Computed values

| Compound | Case | Theory | Remark | Result |
|---|---|---|---|---|
| V_O + H near the interface of a-SiO₂ on a-InGaZnO₄ (model 2) | 1.2 Å into the amorphous InGaZnO4 from interface 1 | HSE06 hybrid DFT | one site in one model; the defect moves or rebonds away from this site; a nearby site is lower; a lower structure may be missing; the passivant doesn't stay bonded at the defect; an unsure charge correction; its depth differs with its charge; not checked against measurements | energy released on binding a free H atom, with the Fermi level at the valence-band maximum of amorphous InGaZnO₄ 6.07 eV; binding energy E_b referenced to an isolated H atom, positive for a bound state, for the Fermi level at the middle of the amorphous InGaZnO₄ band gap 4.76 eV; energy released on binding a free H atom, with the Fermi level at the conduction-band minimum of amorphous InGaZnO₄ 3.45 eV |
| an O vacancy with added H near the interface of amorphous Al2O3 on bixbyite In2O3(001) | 4.7 Å into the bixbyite In2O3 from interface 1 | r2SCAN meta-GGA | one site in one model; the passivant doesn't stay bonded at the defect; its depth differs with its charge; not checked against measurements | H binding energy E_b (vs. free atom, E_F at the bixbyite In₂O₃ VBM, positive = bound) 3.83 eV; energy released on binding a free H atom with the Fermi level in the middle of the band gap of bixbyite In₂O₃ 2.99 eV |
| B on Si's site with added H near the interface of SiO2 on Si(001) | 3.7 Å into the Si from interface 1 | HSE06 hybrid DFT | one site in one model; the passivant doesn't stay bonded at the defect; its depth differs with its charge; not checked against measurements | dissociation energy for release of a free H atom, defect charge q = -1 in both initial and final states 1.06 eV |
| W on Ga's site with added H near the interface of amorphous Al2O3 on amorphous InGaZnO4 | 0.5 Å into the amorphous InGaZnO4 from interface 1 | r2SCAN meta-GGA | one site in one model; includes a wider rearrangement of the stack; not checked against measurements | dissociation energy for release of a free H atom, defect charge q = +2 in both initial and final states 2.54 eV |